{"formula": "Mo_3 cluster on Si(110):H with each top-layer Si atom bonded to one H", "case": "minimum-energy geometry found, adsorbate–surface reaction allowed", "xc": "PBEsol", "remark": "the same calculation in r2SCAN+rVV10 missed its lab check; it reacts with the surface, and a lower structure may well be missing", "binding energy per atom relative to isolated adatoms (positive = bound) [eV]": 0.42, "formation energy per atom with respect to bulk metal [eV]": 2.02, "energy released per atom on forming the adsorbed cluster from free gas-phase atoms (positive if exothermic) [eV]": 5.09}
{"formula": "amorphous indium zinc oxide with an atomic In:Zn ratio of 1:1", "case": "Zn atom (with a share of the trapped electrons; neighbours O at 1.82, 1.87 and 1.90 Å; nearest metal Zn at 2.89 Å; 3.33 Å from the defect) at an O vacancy (charge 0; the missing O was bonded to 3 In and 1 Zn; nearest metals Zn at 1.8 Å, In at 2.0 Å, In at 2.5 Å, In at 2.7 Å and Zn at 2.8 Å)", "xc": "HSE06 ΔSCF on r2SCAN geometries", "remark": "not checked against measurements; a learned potential made the glass", "Zn 2p core-level shift (CLS) from the mean Zn binding energy in the pristine film [eV]": 0.32}
{"formula": "clean Mo(110)", "case": "reaction GaMe3 → C3H8Ga* + H* (by C-H scission; GaMe3 = trimethylgallium) at a full inhibitor layer of butanethiol (bound by BuSH → C4H9S* + ½ H2; 5.9 per nm²), less one molecule per cell,, 1.54 nm² surface unit cell, gas-phase pressure of 10 Pa", "xc": "transition-state theory on r2SCAN+rVV10", "remark": "not checked against measurements; from a constrained structure, not a true saddle; other bonds change too; the top may be a constrained point on the way into the layer; with estimated vibrations", "log10 of the backward rate constant (s⁻¹) at 250 °C": -1.6}
{"formula": "antipolar o-ZrO2 (Pbca) containing 3.12% La and 3.12% Y on a cation basis plus compensating V_O on 1.56% of the O sublattice", "case": "σ = 0, single SQS configuration, Zr30LaYO63", "xc": "r2SCAN+rVV10", "mean Bader charge on La atoms [e]": 2.12, "mean Bader charge on Zr atoms [e]": 2.69, "mean Bader charge on Y atoms [e]": 2.25, "mean Bader charge on O atoms [e]": -1.35}
{"formula": "amorphous InGaZnO4 of low density (5.53 g/cm³)", "case": "Zn atom (bonded to 4 O; 2.76 Å from the defect) at interstitial H (charge -1; as a hydroxyl; nearest metals Ga at 2.6 Å, Ga at 2.7 Å, Zn at 2.8 Å, In at 2.9 Å and In at 3.0 Å)", "xc": "HSE06 on r2SCAN geometries", "remark": "such values missed their lab check; a learned potential made the glass; metals trap two of the electrons, and in HSE06 such forms are almost never as stable as charge +1; includes a lasting rearrangement of the glass", "electric quadrupole interaction constant C_Q(⁶⁷Zn) [MHz]": -26.0}
{"formula": "amorphous indium gallium oxide with an atomic In:Ga ratio of 1:1", "case": "H atom (neighbours Ga at 1.70 Å (which has 5 O), In at 2.00 Å (5 O); nearest O at 2.48 and 2.55 Å) at interstitial H (charge -1; as H on metal; nearest metals Ga at 1.7 Å, In at 2.0 Å, Ga at 2.7 Å, In at 3.3 Å and In at 3.3 Å)", "xc": "HSE06 on r2SCAN geometries", "remark": "such values missed their lab check, which had only other elements; a learned potential made the glass; usually not the lowest form at this charge", "quadrupolar coupling C_Q(²H) [MHz]": 0.075, "η_Q": 0.04}
{"formula": "TiSi2", "sg": "Cmcm", "case": "O migration by the interstitial mechanism, in the fastest direction, along [001], under 1 bar each of H2O and H2, as if the solution stayed dilute and no compound formed", "xc": "PBEsol + harmonic transition-state theory on rescaled r2SCAN geometries and vibrations", "remark": "not checked against measurements; reaching this path from the most stable site may cost more", "log10 permeability in atoms/(m·s) at 100 °C": -13.0, "log10 permeability in atoms/(m·s) at 400 °C": 1.8, "log10 permeability in atoms/(m·s) at 800 °C": 8.8}
{"formula": "P21/c-Hf0.5Zr0.5O2", "case": "lattice-matched to the polar phase's (111) plane under +1% biaxial strain, own minimum-energy orientation, cation disorder from a single Hf16Zr16O64 SQS", "xc": "r2SCAN+rVV10", "remark": "not checked against measurements", "theoretical bandgap [eV]": 4.59}
{"formula": "ordered Hf0.5Zr0.5O2", "sg": "Pc", "case": "Si interstitial migration, an ordered alloy, path: the lowest for long-range travel along one line, charge +4", "xc": "r²SCAN", "remark": "a rival form or path lies close; not checked against measurements", "migration volume ΔV_m = ∂E_m/∂P [Å3]": -3.1, "rate of change of the diffusion barrier with equibiaxial tensile strain in the (001) plane [meV/%]": 137, "dE_m/dε (uniaxial stress ∥ [100], tensile ε > 0) [meV/%]": 74}
{"formula": "gaseous AuMe(PMe3)", "case": "name: methyl(trimethylphosphine)gold", "xc": "ωB97M-V//ωB97X-D3(BJ)", "remark": "not checked against measurements", "vertical ionization energy [eV]": 8.11, "adiabatic ionization potential [eV]": 7.72}
{"formula": "Sm-doped tetragonal (P42/nmc) Hf0.5Zr0.5O2 with Sm on 18.8% of cation sites and compensating vacancies on 4.69% of O sites", "case": "σ = 0, single SQS configuration, Hf13Zr13Sm6O61", "xc": "HSE06", "remark": "not checked against measurements; the tetragonal cell is distorted, and is tetragonal only on average; nearer to cubic than to tetragonal", "orientationally averaged ε_∞": 4.44}
{"formula": "ligand-exchange equilibrium [Zr(OH)2(H2O)6]²⁺ + NH2OH ⇌ [Zr(NH2O)(OH)(H2O)5]²⁺ + 2 H2O in water", "case": "ligand, in any protonation state: hydroxylamine", "xc": "ωB97M-V/SMD//B3LYP-D4 with 12 explicit outer waters", "remark": "not checked against measurements, and ωB97M-V/SMD's mean absolute error on binding constants is 1.8 log units", "log K at 25 °C": 5.6, "standard reaction Gibbs energy at 25 °C [kJ/mol]": -31.9}
{"formula": "gas-phase reaction WF6 + cyclo[OSiH2OSiH2OSiH2OSiH2] → W(OSiH2OSiH2OSiH2OSiH2F)F5", "case": "second reactant: a molecular model of a siloxane ring of four Si; surface modeled: silica", "xc": "transition-state theory with Eckart tunneling on PBE0-D3(BJ)//ωB97X-D3(BJ)", "remark": "not checked against measurements; part of the path wasn't followed, so the barrier may be higher", "log10 of the bimolecular rate constant in cm³/(molecule·s) at 100 °C (high-pressure limit)": -27.4, "log10 of the bimolecular rate constant in cm³/(molecule·s) at 200 °C (high-pressure limit)": -24.9, "log10 of the bimolecular rate constant in cm³/(molecule·s) at 300 °C (high-pressure limit)": -23.3, "log10 of the bimolecular rate constant in cm³/(molecule·s) at 400 °C (high-pressure limit)": -22.1}
{"formula": "bare TiN(100) surface", "case": "Hf atom (bonded to 4 N, and to N of the surface) of intact adsorbed Hf(NMe2)4, at a coverage of 0.86/nm²", "xc": "r2SCAN on r2SCAN+rVV10 geometries", "ground-state q_Bader(Hf) [e]": 2.30, "Bader charge on Hf in the core-hole state, including the charge of the hole [e]": 2.05, "Bader electrons gained by the adsorbate upon core-hole creation (overestimates the charge transfer)": 1.02}
{"formula": "Te-doped 3C-SiC (F-43m) with 3.12% of the Si sites substituted (1.5×10²¹ cm⁻³)", "case": "neutral dopant in a -43m configuration, repeated periodically, cell clamped at the dopant-free r2SCAN lattice, SO coupling ignored", "xc": "LAK on r2SCAN geometries", "remark": "the same calculation in HSE06 missed its lab check; another form is close in energy, and other methods may prefer it", "theoretical ΔE_g (undoped host, same electron density, jellium background) [eV]": -0.103, "optical mass m_opt with the donors replaced by host atoms and jellium at the same free-electron count [mₑ]": 0.414, "intraband plasma frequency of the pure host at equal electron doping with a homogeneous neutralizing background [eV]": 3.17}
{"formula": "bare bixbyite-type In2O3(111)", "case": "reaction In* + 3 HCl(g) + 2 CH3CN(g) → In vacancy holding 3 H + InCl3(CH3CN)2(g) at a top In atom (originally bonded to 5 O), surface unit cell of 1.78 nm²", "xc": "RPBE//r2SCAN+rVV10", "remark": "not checked against measurements", "ΔE_rxn per atom removed (overall reaction) [eV]": -2.34}